Formula & Space group & Functional & Unscreened free-electron (Drude) plasma energy [eV] & Lowest principal unscreened plasma frequency [eV] & Position of the lowest plasmon resonance [eV] & Solar-weighted absorptance of an optically thick sample [%] & Luminous transmittance of a 10 nm thick film [%] & Width of the hyperbolic frequency range [eV] \\
\hline
Zr$_3$Se$_4$ & P6$_3$/m & r2SCAN+rVV10 & 1.86 & 1.66 & 19.17 & 57 & 54 & 0.00 \\